Calculated properties

Co(0001) (clean surface), tetrakis(dimethylamido)hafnium adsorbed on a full inhibitor layer of trimethoxy(propyl)silane (bound by Si(nPr)(OMe)3 → SiC6H15O3* + ½ H2; 1.4 per nm²), in-plane cell area 1.47 nm²
functional: r2SCAN+rVV10
interatomic distance of the closest molecule–inhibitor hydrogen–hydrogen pair: 2.23 Å
z(Hf, precursor) − z(top heavy atom, undisturbed layer): 1.3 Å
Q_Bader(adsorbate): -0.01 e

W(110) (clean surface), reaction Hf(OtBu)4 → C16H35HfO4* + H* (by C-H scission; Hf(OtBu)4 = tetrakis(tert-butoxo)hafnium) at a full inhibitor layer of butanethiol (bound by BuSH → C4H9S* + ½ H2; 6.1 per nm²), less one molecule per cell,, 10 Pa gas pressure, 1.48 nm² cell
functional: transition-state theory on rev-vdW-DF2//r2SCAN+rVV10
remark: not checked against measurements; the reference layer relaxed to a lower form; with estimated vibrations
Arrhenius activation energy of the surface reaction starting from the adsorbed state at 250 °C: 2.91 eV
log10[k(250 °C)/s⁻¹] for the adsorbed precursor state reacting: -18.3
log10 kr (reverse reaction, kr in s⁻¹) at 250 °C: 7.2
log10 of the reaction probability at 250 °C: -31.9

methylated amorphous SiO2 (a model of SiOCH), with 2.8 Si-CH3 and 1.4 OH per nm², reaction O-[C3H9Si]* + Cu(hfac)2 → O-Cu(hfac)* + [C3H9Si]hfac (Cu(hfac)2 = bis(hexafluoroacetylacetonato)copper) at a full inhibitor layer of (dimethylamino)trimethylsilane (bound by SiMe3(NMe2) + H* → SiC3H9* + C2H7N; 0.7 per nm²), 1.45 nm² cell, gas at 10 Pa
functional: transition-state theory on optB88-vdW//r2SCAN+rVV10
remark: not checked against measurements; an unconfirmed saddle; crowded by its periodic images; one patch of a glass that a learned potential made; the slab may have a lower form; with estimated vibrations
lg(r_net / s⁻¹) per site, competing pathways excluded, T = 150 °C: -12.5
lg(r_net / s⁻¹) per site, competing pathways excluded, T = 250 °C: -10.2
lg(r_net / s⁻¹) per site, competing pathways excluded, T = 350 °C: -8.9

Mo(110) (clean surface), reaction HfCp2Me2 → C12H15Hf* + H* (by C-H scission; HfCp2Me2 = bis(cyclopentadienyl)dimethylhafnium), in-plane cell area 1.12 nm²
functional: rev-vdW-DF2//r2SCAN+rVV10
remark: not checked against measurements; other bonds change too
reaction energy to the adsorbed products, relative to the separated reactants: -3.53 eV

Ru(0001)-(2×2)-O (0.25 ML, hcp sites), reaction [C6H6N]H* + Ru(EtCp)2 → [C6H6N]Ru(EtCp)* + EtCpH (Ru(EtCp)2 = bis(ethylcyclopentadienyl)ruthenium) at a full inhibitor layer of aniline (bound by aniline → C6H6N* + ½ H2; 4.0 per nm²), less one molecule per cell,, in-plane cell area 1.76 nm²
functional: optB88-vdW//r2SCAN+rVV10
remark: not checked against measurements
transition-state energy relative to the separated reactants: 1.25 eV
energy barrier with respect to the adsorbed state: 2.33 eV
reaction energy to the adsorbed products, relative to the separated reactants: 0.59 eV
reaction energy from the separated reactants to the separated products: 1.23 eV

amorphous WO3 with 4.1 OH per nm² (a model of tungsten's native oxide), carrying the product of MoF6 → MoF5* + F*, reaction MoF5* + H2 → MoHF4* + HF, 10 Pa gas pressure, 1.46 nm² cell
functional: transition-state theory on r2SCAN+rVV10
remark: not checked against measurements; a higher saddle may lie on the way; an unconfirmed saddle; one patch of a glass that a learned potential made; the precursor's own reaction is doubtful
Arrhenius activation energy of the surface reaction starting from the adsorbed state at 250 °C: 1.59 eV
lg(A/s⁻¹) for the forward reaction of the adsorbed reactant, T = 250 °C: 10.6
log10[k(250 °C)/s⁻¹] for the adsorbed precursor state reacting: -4.8
log10 of the reaction probability at 250 °C: -17.9

bare cubic TaN(100), distorted, inhibitor layer of bis(dimethylamino)dimethylsilane (bound by SiMe2(NMe2)2 → SiC4H12N* + C2H6N*), surface cell area 1.54 nm², 0.6 molecules nm⁻²
functional: r2SCAN+rVV10
remark: its electronic state is in doubt
fraction of the surface shadowed by the molecules' van der Waals spheres: 0.41
D_max of the openings in the layer: 6.9 Å
⟨z_top⟩ of the adsorbed molecules relative to the surface: 4.1 Å

Pt(111) (clean surface), reaction C6H15O3Si* → C6H14O3Si + H* at a full inhibitor layer of trimethoxy(propyl)silane (bound by Si(nPr)(OMe)3 → SiC6H15O3* + ½ H2; 1.8 per nm²), in-plane cell area 1.67 nm²
functional: optB88-vdW//r2SCAN+rVV10
remark: r2SCAN+rVV10 missed its lab check on layers' densities and losses
Ea: 0.79 eV
ΔE_rxn to the adsorbed products: 0.42 eV
reaction energy including product desorption: 1.99 eV
byproduct desorption energy, E_des: 1.57 eV

bare tetragonal W₂N(001), β-Mo₂N-type, reaction Hf(NMe2)4 → C8H23HfN4* + H* (by C-H scission, on the surface's metal atoms; Hf(NMe2)4 = tetrakis(dimethylamido)hafnium), 10 Pa gas pressure, 1.46 nm² cell
functional: transition-state theory on optB88-vdW//r2SCAN+rVV10
remark: r2SCAN+rVV10 missed its lab check on sticking probabilities; its electronic state is in doubt; the slab has a lower form
Arrhenius activation energy of the surface reaction starting from the adsorbed state at 250 °C: 0.37 eV
log10[k(250 °C)/s⁻¹] for the adsorbed precursor state reacting: 9.6
log10 kr (reverse reaction, kr in s⁻¹) at 250 °C: 1.3
log10 of the reaction probability at 250 °C: 0.0

Si0.5Ge0.5(100)-(2×1), with one Cl on each dimer atom, PH3 adsorbed, 1.22 nm² cell
functional: ωB97M-V//r2SCAN+rVV10
remark: not checked against measurements; one random arrangement of the alloy
ΔE_ads for the molecularly adsorbed state (negative = stable): -0.17 eV

amorphous HfO2 with 6.7 OH per nm², reaction O-H* + Hf(MeCp)2Me(OMe) → O-Hf(MeCp)2(OMe)* + CH4 (Hf(MeCp)2Me(OMe) = methoxo(methyl)bis(methylcyclopentadienyl)hafnium) at a full inhibitor layer of ethanol (bound by EtOH + OH* → C2H5O* + H2O; 5.9 per nm²), less one molecule per cell,, 1.19 nm² cell, gas at 10 Pa
functional: transition-state theory on optB88-vdW//r2SCAN+rVV10
remark: not checked against measurements; a spectator ligand has slipped on or left its metal; one patch of a glass that a learned potential made; with estimated vibrations
Arrhenius activation energy of the surface reaction starting from the adsorbed state at 250 °C: 2.39 eV
log10[k(250 °C)/s⁻¹] for the adsorbed precursor state reacting: -13.0
log10 kr (reverse reaction, kr in s⁻¹) at 250 °C: -4.8
log10 of the reaction probability at 250 °C: -21.0

β-Si3N4(0001) with 6.0 Si-H and 6.0 NH per nm², reaction Si-H* + MoF6 → Si-F* + MoHF5, 1.50 nm² cell
functional: rev-vdW-DF2//r2SCAN+rVV10
remark: r2SCAN+rVV10 missed its lab check on barriers; includes a rearrangement of the surface; the adsorbed molecule has a nearly broken bond
energy barrier with respect to the adsorbed state: 1.65 eV